First-principles data

## low-cristobalite SiO2(101) carrying 4.9 single silanol (≡Si–OH) sites per nm², etch step (*O)3Si(SH) + H2O(g) → (*O)2Si(OH)(SH) + *OH (H2O breaking the Si-O back bond), 1.63 nm² cell
r²SCAN+rVV10 results
remark: charges from the smooth valence density
net Bader charge on the Si atom involved in the reaction at the transition state: 3.12 e
net Bader charge on the H atom involved in the reaction at the transition state: 0.68 e

## β-Si3N4(0001) with 6.0 × 10¹⁴ NH2/cm² and 6.0 × 10¹⁴ NH/cm², etch step (*N)2(*NH)SiF + HF(g) → (*N)2SiF2···*NH2 (HF adding across the Si-N back bond (to *NH); biaxially strained by -2%), 1.44 nm² cell
r²SCAN+rVV10 results
remark: charges from the smooth valence density
net Bader charge on the Si atom involved in the reaction at the transition state: 3.14 e
net Bader charge on the N atom involved in the reaction at the transition state: -1.89 e
net Bader charge on the F atom involved in the reaction at the transition state: -0.83 e
net Bader charge on the H atom involved in the reaction at the transition state: 0.56 e

## fully OH-covered 4H-SiC(0001) with one OH on each top Si site, reaction OH* + aniline → NHPh* + H2O, 0.98 nm² cell
r²SCAN+rVV10 results
remark: an unconfirmed saddle; on the hexagonally stacked one of this polytype's two terraces
net Bader charge of the reacting Si atom at the TS: 2.94 e
net Bader charge of the reacting O atom at the TS: -1.40 e
net Bader charge of the reacting N atom at the TS: -1.54 e
net Bader charge of the reacting H atom at the TS: 0.61 e